Compound; Theory; Remark; Barrier for exchange with a surface atom [eV]
isolated W adatom on Al(111) with 25% Mn in the top layer; DFT-PBEsol; "not checked against measurements; the adatom is metastable, as it's lower once it enters or rearranges the surface; the adatom is partly embedded, or the surface buckles under it; the added element's arrangement is assumed"; 0.208